## Zr3Se2 (I4/mmm), (100) surface, 7.3 Å film
TASK results
E_vac − EF: 3.0 eV

## Heusler Au₂GdIn(110), 4.9 Å thick film
PBEsol results
E_vac − EF: 3.9 eV

## CoNi₂Pd(100) (I4̄m2, #119), 7.1 Å thick film
PBEsol results
E_vac − EF: 5.0 eV

## BaO₈Ru₂(110) (C2/m, #12), 14.1 Å thick film
r2SCAN results
E_vac − EF: 6.0 eV

## Au₂MgScSi₂(112̄0) (P6̄m2, #187), 6.3 Å thick film
r2SCAN+SOC results
E_vac − EF: 4.3 eV

## Ag₂S₆TeV₃(101̄0) (P6̄2m, #189), 4.7 Å thick film
HSE06 results
remark: doubtful
E_vac − EF: 5.4 eV

## Co₃Mn₂Si(010) (Cmmm, #65), 11.9 Å thick film
PBEsol results
E_vac − EF: 4.8 eV

## Ag₃AuPt₂(0001) (P3̄m1, #164), 14.1 Å thick film
r2SCAN+D3(BJ) results
E_vac − EF: 4.9 eV

## Ni₂PtSi₃(112̄0) (R3m, #160), 5.6 Å thick film
PBEsol results
remark: doubtful: the cells may differ in a second way, such as a distortion that only some of them made, so their differences needn't come from the stated change
E_vac − EF: 4.9 eV

## RhTa₄(110) (I4/m, #87), 10.1 Å thick film
HSE12+SOC results
E_vac − EF: 4.1 eV

## CoGeRuTi(110) (F4̄3m, #216), 4.2 Å thick film
r2SCAN results
remark: doubtful
E_vac − EF: 4.2 eV

## BaZn (P63/mmc), (11-20) surface, 11.5 Å film
r2SCAN+SOC results
E_vac − EF: 2.6 eV